Calculated properties

Calculations on the reaction O-H* + Hf(NMe2)4 → O-Hf(NMe2)3* + HNMe2 (Hf(NMe2)4 = tetrakis(dimethylamido)hafnium) at a full inhibitor layer of (3-aminopropyl)triethoxysilane (bound by APTES + H* → SiC7H18NO2* + C2H6O; 1.7 per nm²) on amorphous HfO₂ with 6.7 OH per 100 Å² of surface (1.19 nm² supercell) with r2SCAN+rVV10 (remark: not checked against measurements; one patch of a glass that a learned potential made) yield a final-state energy with products adsorbed, relative to reactants at infinite separation of -0.05 eV.